Computed values

We ran r²SCAN on ZnCrIrO6 [#102] (remark: may be too low, without LO-TO splitting) and found that its highest phonon frequency ω_max is 715 cm⁻¹.

When CaZnO2 [#62] is calculated with r²SCAN, the highest phonon frequency ω_max is 632 cm⁻¹, the ω_LO,max at Γ is 632 cm⁻¹, the average phonon frequency is 293 cm⁻¹, the Θ_D from the first moment of the phonon DOS is 563 K, the largest frequency gap in the phonon band structure is 0 cm⁻¹ and the E_ZPE is 54.6 meV atom⁻¹.